Simulation summary

formula	case	method	remark	Zr 3d5/2 core-level binding energy (CLBE, from the surface's pre-adsorption vacuum level, aligned to one measured peak) [eV]
hydroxylated monoclinic ZrO2(-111), with 4.5 bridging OH per nm²	surface Zr atom (bonded to 6 O, and to O of the adsorbate; 1.7 Å below the adsorbate-free surface's top heavy atom) beside intact adsorbed BuOH, coverage 0.75 per nm²	r2SCAN ΔSCF on r2SCAN+rVV10 geometries	its lab check passed, but had no case like this; its calibration, in a metal, may not carry over; a bond of the surface opens; less sure for a transition metal in a compound	186.14
α-Al₂O₃(0001) chlorinated to 5.1 terminal Cl and 5.1 bridging OH per nm²	Zr atom (in C6H18N3Zr; bonded to 3 N, and to O and Cl of the surface) of the adsorbed product of the step O-H* + Zr(NMe2)4 → O-Zr(NMe2)3* + HNMe2, coverage 0.73 × 10¹⁴ cm⁻²	HSE06 ΔSCF on r2SCAN+rVV10 geometries	its lab check passed, but had no case like this; its calibration, in a metal, may not carry over; the product may have lower forms; less sure for a transition metal in a compound	188.58